When the reaction HfCl4 → HfCl3* + Cl* at a full inhibitor layer of butanethiol (bound by BuSH + OH* → C4H9S* + H2O; 5.2 per nm²), less one molecule per cell, on amorphous InGaZnO4 film surface with an areal OH density of 6.9/nm² (lateral cell area 1.16 nm², under 10 Pa of gas) is calculated with transition-state theory on rev-vdW-DF2//r2SCAN+rVV10 (remark: not checked against measurements; from a constrained structure, not a true saddle; one patch of a glass that a learned potential made; the slab has a lower form; the top may be a constrained point on the way into the layer; with estimated vibrations), the log10(net TOF / s⁻¹) at 150 °C, without competing reactions is 0.1, the log10(net TOF / s⁻¹) at 250 °C, without competing reactions is -0.1 and the log10(net TOF / s⁻¹) at 350 °C, without competing reactions is -1.2.
When the reaction benzaldehyde → benzaldehyde* (bound by its C and its O) on amorphous Al2O3 film surface with an areal OH density of 7.2/nm² (lateral cell area 1.11 nm², under 10 Pa of gas) is calculated with transition-state theory on rev-vdW-DF2//r2SCAN+rVV10 (remark: this method missed its lab check on sticking probabilities; one patch of a glass that a learned potential made; the product can fall back, so it assumes a further step that takes 1 s; the product is barely a minimum; the slab has a lower form; with estimated vibrations), the log10(net TOF / s⁻¹) at 150 °C, without competing reactions is -15.9, the log10(net TOF / s⁻¹) at 250 °C, without competing reactions is -15.8, the log10(net TOF / s⁻¹) at 350 °C, without competing reactions is -15.8 and the log10(net TOF / s⁻¹) at 450 °C, without competing reactions is -15.7.
When the reaction Mo(MeCp)(CO)2(NO) → Mo(MeCp)(CO)(NO)* + CO (Mo(MeCp)(CO)2(NO) = dicarbonyl(methylcyclopentadienyl)(nitrosyl)molybdenum) on amorphous TiO2 film surface with an areal OH density of 4.1/nm² (lateral cell area 1.46 nm², under 10 Pa of gas) is calculated with transition-state theory on optB88-vdW//r2SCAN+rVV10 (remark: r2SCAN+rVV10 missed its lab check on sticking probabilities; one patch of a glass that a learned potential made; with estimated vibrations), the log10(net TOF / s⁻¹) at 150 °C, without competing reactions is -6.8, the log10(net TOF / s⁻¹) at 250 °C, without competing reactions is -5.9, the log10(net TOF / s⁻¹) at 350 °C, without competing reactions is -5.3 and the log10(net TOF / s⁻¹) at 450 °C, without competing reactions is -4.8.
We ran transition-state theory on rev-vdW-DF2//r2SCAN+rVV10 on the reaction Ru(tmm)(CO)3 → Ru(tmm)(CO)2* + CO (Ru(tmm)(CO)3 = tricarbonyl(trimethylenemethane)ruthenium) at a full inhibitor layer of butanethiol (bound by BuSH + OH* → C4H9S* + H2O; 3.3 per nm²) on amorphous HfO2 film surface with an areal OH density of 6.7/nm² (lateral cell area 1.19 nm², under 10 Pa of gas) (remark: not checked against measurements; a structure isn't fully relaxed; from a constrained structure, not a true saddle; one patch of a glass that a learned potential made; the final products' energy is unknown; with estimated vibrations) and found that its log10(net TOF / s⁻¹) at 150 °C, without competing reactions is -40.9, its log10(net TOF / s⁻¹) at 250 °C, without competing reactions is -33.2 and its log10(net TOF / s⁻¹) at 350 °C, without competing reactions is -27.9.
We ran transition-state theory on optB88-vdW//r2SCAN+rVV10 on the reaction EtOH → OEt* + H* (by O-H scission, opening one of the surface's Si-N bonds; EtOH = ethanol) on OH- and NH-terminated β-Si3N4(0001) (6.0 OH/nm², 6.0 NH/nm²) (lateral cell area 1.50 nm², under 10 Pa of gas) (remark: r2SCAN+rVV10 missed its lab check on sticking probabilities; the product can fall back, so it assumes a further step that takes 1 s; the slab has a lower form; with estimated vibrations) and found that its log10(net TOF / s⁻¹) at 150 °C, without competing reactions is -17.4, its log10(net TOF / s⁻¹) at 250 °C, without competing reactions is -16.4, its log10(net TOF / s⁻¹) at 350 °C, without competing reactions is -15.9 and its log10(net TOF / s⁻¹) at 450 °C, without competing reactions is -15.5.
When the reaction MoOF4 → MoOF3* + F* at a full inhibitor layer of bis(dimethylamino)dimethylsilane (bound by SiMe2(NMe2)2 + H* → SiC4H12N* + C2H7N; 2.1 per nm²), less one molecule per cell, on amorphous SiO2 with 4.1 OH per nm² (1.45 nm² cell, gas at 10 Pa) is calculated with transition-state theory on rev-vdW-DF2//r2SCAN+rVV10 (remark: not checked against measurements; one patch of a glass that a learned potential made; the product can fall back, so it assumes a further step that takes 1 s; the reference layer relaxed to a lower form; the slab has a lower form; with estimated vibrations), the log10(net TOF / s⁻¹) at 250 °C, without competing reactions is -12.6, the log10(net TOF / s⁻¹) at 400 °C, without competing reactions is -10.0 and the log10(net TOF / s⁻¹) at 550 °C, without competing reactions is -9.9.
We ran transition-state theory on optB88-vdW//r2SCAN+rVV10 on the reaction [C5H7O2]* + RuCp2 → C5H5* + [C5H7O2]Ru(C5H5)* (RuCp2 = bis(cyclopentadienyl)ruthenium) at a full inhibitor layer of acetylacetone (enol) (bound by Hacac → C5H7O2* + ½ H2; 3.4 per nm²), less one molecule per cell, on bare TiN(100) (1.78 nm² cell, gas at 10 Pa) (remark: not checked against measurements; from a constrained structure, not a true saddle; the final products' energy is unknown; with estimated vibrations) and found that its log10(net TOF / s⁻¹) at 150 °C, without competing reactions is -50.9, its log10(net TOF / s⁻¹) at 250 °C, without competing reactions is -41.1 and its log10(net TOF / s⁻¹) at 350 °C, without competing reactions is -34.4.
When the reaction [C2H5O]* + Mo(CO)6 → [C2H5O]Mo(CO)5* + CO at a full inhibitor layer of ethanol (bound by EtOH → C2H5O* + ½ H2; 5.9 per nm²) on clean (110) surface of molybdenum (lateral cell area 1.54 nm², under 10 Pa of gas) is calculated with transition-state theory on optB88-vdW//r2SCAN+rVV10 (remark: not checked against measurements; from a constrained structure, not a true saddle; the separated products may be too high; the top may be a constrained point on the way into the layer; with estimated vibrations), the log10(net TOF / s⁻¹) at 150 °C, without competing reactions is -21.5, the log10(net TOF / s⁻¹) at 250 °C, without competing reactions is -18.0 and the log10(net TOF / s⁻¹) at 350 °C, without competing reactions is -15.6.